Calculated properties

Calculations on Sr2CrOsO6 (space group P4/mbm) with r2SCAN+U yield a density of 7.17 g/cm³, an energy above competing phases of 43 meV/atom and a states at Fermi level of 0.08 per eV per atom.
With r2SCAN+rVV10, we obtain for tetragonal MgMnSe2 (space group I-42d) a largest altermagnetic splitting of 0.06 eV and a lead of the best altermagnetic order over the best other of 16.5 meV per magnetic atom.
Calculations on CsBiTe2 (space group P63/mmc) with r2SCAN+rVV10 yield a volume of 40.3 Å³ per atom.
With r2SCAN+U, we obtain for orthorhombic Ag2Fe3O2F7 (space group Ima2) a largest atomic moment of 3.81 μB and a lead of parallel spins over the best other order of -218 meV per magnetic atom.